| formula | symmetry | method | formation energy from the elements [eV/atom] |
|---|---|---|---|
| GGG (Gd₃Ga₅O₁₂) | - | revPBE | -2.34 |
| tetragonal TiBe₁₂ | - | r2SCAN+D4 | -0.16 |
| perovskite KCoF₃ | Pm3̄m | B3LYP | -2.79 |
| GdAg₂ | I4/mmm | MACE-MPA-0 (a learned potential that was trained on PBE), at its own relaxed structure and not DFT's | -0.29 |